At the r2SCAN level, Ra2YRuO6 (Fm-3m, No. 225) shows a Ru spin moment magnitude (with SOC) of 1.57 Bohr magnetons.